[hybrid DFT (HSE06)] ordered Hf0.5Zr0.5O2 in Pc, No. 7, nitrogen interstitial, total magnetization (μB): 0 for q = -1, 1 for q = -2 (remark: one charge is never the lowest (negative U)): E(-/2-) - E_VBM = 4.23 eV, E_CBM - E(-/2-) = 1.39 eV
[hybrid DFT (HSE06)] Mg3CdTe4 in P-43m, Sb on Te's site, an ordered alloy (remark: spin-orbit coupling matters here, and is left out; a charge may not be stable; the host's gap may be too narrow; not checked against measurements): E(3+/2+) - E_VBM = 0.13 eV, E_CBM - E(3+/2+) = 2.62 eV, E(2+/+) - E_VBM = 0.18 eV, E_CBM - E(2+/+) = 2.57 eV
[DD-RSH-CAM] Si2CN4 (silicon carbodiimide nitride) in Aea2, No. 41, chromium dopant on a silicon site (remark: less sure for a partly filled d or f shell; this method missed its lab check): E(+/0) - E_VBM = 0.86 eV, E_CBM - E(+/0) = 6.59 eV, E(0/-) - E_VBM = 2.64 eV, E_CBM - E(0/-) = 4.81 eV
[r²SCAN with HSE06 band edges] cubic lanthanum oxide, sulfur dopant on an oxygen site (remark: r2SCAN misplaces the host's 4f levels; the host's gap may be too narrow): E(2+/0) - E_VBM = 1.70 eV, E_CBM - E(2+/0) = 3.22 eV
[DD-RSH-CAM + a hydrogenic model with r²SCAN's band mass] 1T-hafnium disulfide, potassium interstitial (remark: a lower state may be missing; this method missed its lab check): E(+/0) - E_VBM = 2.04 eV, E_CBM - E(+/0) = 0.02 eV
[DFT (r2SCAN)] alpha-alumina, defect pair of a zinc dopant on an aluminum site and the hydrogen interstitial, total magnetization (μB): 2 for q = +2, 1 for q = +1 (remark: it has rearranged away from the named sites; one charge would lose its carrier to a band; this method missed its lab check): E(2+/+) - E_VBM = -0.50 eV, E_CBM - E(2+/+) = 7.65 eV
[r²SCAN with HSE06 band edges] ordered In0.25Al0.75As in P-43m, No. 215, carbon dopant on an aluminum site, chemically ordered alloy (remark: a charge may not be stable; this method missed its lab check): E(-/2-) - E_VBM = 2.03 eV, E_CBM - E(-/2-) = 0.12 eV
[HISS] zinc-blende aluminum arsenide in F-43m, No. 216, chromium dopant on an aluminum site, total magnetization (μB): 2 for q = +1, 3 for q = 0 (remark: may be a broken-symmetry spin state; this method missed its lab check): E(+/0) - E_VBM = 0.33 eV, E_CBM - E(+/0) = 2.05 eV